Task: estimate the r2SCAN result for Cu on the Si site at the (111) twin boundary in MnP-type NiSi (substituting on the most compressed Si site, one solute atom per 1.14 nm²) (remark: not checked against measurements).
Answer: ΔE_seg from a substitutional site in bulk NiSi (negative = attractive) 0.26 eV